First-principles data

TaMoReSe6 (No. 8) (+0.75% [001]/[010] shear strain) was studied in r2SCAN+D3(BJ), where its strain energy per atom equals 0.158 meV atom⁻¹ and its shearing stress (τ) equals 0.319 GPa. Ca2Ir4ZnSn3 (No. 115) was studied in optB88-vdW, where its DOS within ~0.2 eV of E_F equals 0.416 states/eV per atom. Within SevenNet-0 (machine-learned potential), BaNi3Si (No. 129) (same cell size and shape as BaAu3Si) is found to have an elastic stiffness c11 of 37.08 GPa, an elastic stiffness c12 of 22.73 GPa, an elastic stiffness c13 of 3.51 GPa, an elastic stiffness c33 of -12.19 GPa and an elastic stiffness c44 of 9.18 GPa. Within DFT (PBEsol), ScVCr2O6 (R3) (remark: not the ground state) is found to have a total magnetic moment per atom of 0.8 μB per atom. Within DFT-LDA, CsKPdSi2 (No. 187) is found to have a softest optical mode frequency at q = 0 (negative if unstable) of 26.17 cm-1. Within SevenNet-l3i5 (machine-learned potential), BaSrSnS4 (No. 107) is found to have an atomic volume of 28 Å³/atom. Within DFT (PBEsol), cubic GeTe (No. 225) is found to have a calculated minimum direct band gap of 0.194 eV. NiCu5Sn2 (Pmm2) was studied in mBEEF, where its DOS within ~0.2 eV of E_F equals 0.333 states/eV per atom.